Calculated properties

transition-state theory on RPBE//r2SCAN+rVV10 run on otherwise H-passivated Si(110) surface, reaction SbH3(g) → SbH2* + H* (dissociative adsorption) at two bonded surface atoms (bare Si and bare Si), 1.25 nm² slab cell (remark: r2SCAN+rVV10 missed its lab check on barriers) finished: lg(r/s⁻¹) per free surface site, gas → TS, 1 Torr, 400 °C = 0.5, lg(r/s⁻¹) per free surface site, gas → TS, 1 Torr, 600 °C = 0.9, lg(r/s⁻¹) per free surface site, gas → TS, 1 Torr, 800 °C = 1.1, lg(r/s⁻¹) per free surface site, gas → TS, 1 Torr, 1000 °C = 1.3
transition-state theory on ωB97M-V//r2SCAN+rVV10 run on hydroxylated α-cristobalite SiO₂(101) with 4.9 single silanols per nm², reaction O-SiH2(NHtBu)* + NH3 → O-SiH2(NH2)* + tBuNH2 (co-reactant's ligand exchange; following O-H* + SiH2(NHtBu)2 → O-SiH2(NHtBu)* + tBuNH2; the grafted Si is bonded to one O of the surface), 1.63 nm² slab cell (remark: r2SCAN+rVV10 missed its lab check on barriers; a higher saddle may lie on the way; a lower path may exist; the products lie above the transition state) finished: lg(r/s⁻¹) per free surface site, gas → TS, 1 Torr, 100 °C = -3.7, lg(r/s⁻¹) per free surface site, gas → TS, 1 Torr, 200 °C = -2.7, lg(r/s⁻¹) per free surface site, gas → TS, 1 Torr, 300 °C = -2.1, lg(r/s⁻¹) per free surface site, gas → TS, 1 Torr, 400 °C = -1.6, log10 of the rate coefficient in s⁻¹ for crossing the barrier out of the adsorbed state at 100 °C = -0.4, log10 of the rate coefficient in s⁻¹ for crossing the barrier out of the adsorbed state at 200 °C = 2.1